Calculated properties

## CsIn4I5 (R-3m)
PET-OMat-S (machine-learned potential) results
C44: 9.13 GPa
Hill-averaged Poisson ratio: 0.317
longitudinal sound speed in the polycrystalline material: 2.086 km s⁻¹
polycrystalline shear wave velocity: 1.080 km s⁻¹
elastic-constant Debye temperature T_D: 99.96 K

## Sr₂Cu₃O₅ (Cmmm, no. 65)
BLYP results
N(E) within ~0.2 eV of E_F: 0.315 states/eV per atom

## FrLi3S2 (P-3m1)
HSE06 results
electron effective mass: 0.40 m₀

## Zn2InPN4 (I-4)
MACE-MPA-0 (machine-learned potential) results
remark: without LO-TO splitting
ω_max(Γ): 783 cm⁻¹

## MgLaPtIn₃ (Pmma, no. 51)
r2SCAN results
N(E) within ~0.4 eV of E_F: 0.328 states/eV per atom

## C₄N₅Te₃ (P-1, no. 2)
r2SCAN+D3(BJ) results
N(E) within ~0.4 eV of E_F: 0.191 states/eV per atom

## ordered SnSe₀.₅Te₀.₅ (Cm, no. 8), +0.5% strain applied along the [100] axis
MS0 results
remark: doubtful: the gap is so narrow that the bands may be inverted
electron effective mass: 0.17 m₀

## Sc3As2S (P-3m1)
PET-MAD-S 1.6 (machine-learned potential) results
lowest optical phonon frequency at Γ (imaginary shown as negative): 113.7 cm⁻¹

## CoRu₂Au (P4/mmm, no. 123)
PBEsol results
remark: doubtful
magneto-crystalline anisotropy energy per atom (positive values indicate an easy axis): -0.027 meV atom⁻¹

## Tl₃AsTe₃ (R3m, no. 160)
r2SCAN results
formation energy per atom: -0.2 eV per atom

## Fe₃Ir (P4/mmm, no. 123)
LDA results
net magnetic moment μ: 2.2 μB/atom

## SnGe₄SSe₄ (R3m, no. 160)
HSE06 results
remark: doubtful: it includes the strain energy of another functional's geometry
formation energy per atom: -0.2 eV per atom